| Crystal | System | Method | Remark | Calculated energy gap Eg of the thin slab with its surface states at the transition state [eV] |
|---|---|---|---|---|
| Si(111), with one H on each top Si atom | etch step (*Si)GeH2(OH) + HF(g) + H2O(g) → *SiH + GeH2F(OH)(g) + H2O(g) (HF breaking the last Ge-Si back bond, with H2O as the proton's relay), 1.15 nm² cell | HSE06-D3(BJ)//r2SCAN+rVV10 | its k-points omit Γ, so the gap may be too wide; the reference surface relaxed to a lower form; the saddle covers only part of the step | 1.83 |